{"compound": "(100) Ti2Al5 surface", "space_group": "C2/m", "system": "17.0 Å slab", "method": "HSE", "work function [eV]": 3.6}